Simulation summary

TiNi5 (C2/m)
functional: GAM
average DOS within approximately ±0.2 eV of the Fermi level: 1.055 states/eV per atom

VNb5Sn2 (P-4m2, #115), (100) plane strained biaxially by +0.8%
functional: DFT-PBEsol
remark: doubtful: the cells may differ in a second way, such as a distortion that only some of them made, so their differences needn't come from the stated change
average DOS within approximately ±0.2 eV of the Fermi level: 1.373 states/eV per atom
elastic strain energy: 0.128 meV per atom
average in-plane normal stress (+ tensile, − compressive): 1.723 GPa

Nb5WCo4 (P4/mmm), -0.75% uniaxial strain along [001]
functional: optB86b-vdW
average DOS within approximately ±0.2 eV of the Fermi level: 1.103 states/eV per atom

AgIn3Sb3 (Fmm2, #42), constrained to the CuIn3Sb3 lattice
functional: DFT-PBEsol
average DOS within approximately ±0.2 eV of the Fermi level: 0.496 states/eV per atom

Co2Au6Ni (Fmmm, #69)
functional: DFT-PBEsol
average DOS within approximately ±0.2 eV of the Fermi level: 1.171 states/eV per atom
spin polarization near EF: -71.38 %
largest atomic spin magnetic moment: 1.813 μ_B

V5Al4 (I4/mmm, #139), (110) plane strained biaxially by -1%
functional: DFT-PBEsol
average DOS within approximately ±0.2 eV of the Fermi level: 0.585 states/eV per atom
elastic strain energy: 2.540 meV per atom
average in-plane normal stress (+ tensile, − compressive): -2.902 GPa

Pt2Al3 (P-3m1), +2% uniaxial strain along [11-20]
functional: DFT-HSE06
average DOS within approximately ±0.2 eV of the Fermi level: 0.152 states/eV per atom

FeSi2 (Fm-3m, #225)
functional: MS-B86bl
average DOS within approximately ±0.2 eV of the Fermi level: 0.875 states/eV per atom
mean Fermi speed: 4.134 10⁵ m/s

MnPtPdSi (F-43m, #216), under 4 GPa pressure
functional: DFT-PBEsol
average DOS within approximately ±0.2 eV of the Fermi level: 0.509 states/eV per atom
mean Fermi speed: 5.462 10⁵ m/s
spin polarization near EF: -20.43 %
largest atomic spin magnetic moment: 3.519 μ_B

TiTaFeRh (F-43m, #216)
functional: DFT-PBEsol
average DOS within approximately ±0.2 eV of the Fermi level: 1.094 states/eV per atom
mean Fermi speed: 3.372 10⁵ m/s
spin polarization near EF: 19.82 %
shear modulus (VRH average): 49.96 GPa
isotropic Young's modulus in the Voigt–Reuss–Hill (VRH) scheme: 139.1 GPa
elastic stiffness coefficient c11: 261.2 GPa

TaMo8 (I4/mmm), at 6 GPa
functional: DFT-r2SCAN
remark: doubtful: the k-mesh, or the interpolation on it, may be too coarse
average DOS within approximately ±0.2 eV of the Fermi level: 0.512 states/eV per atom

NiIn4 (Im-3m)
functional: optB88-vdW
remark: doubtful
average DOS within approximately ±0.2 eV of the Fermi level: 0.619 states/eV per atom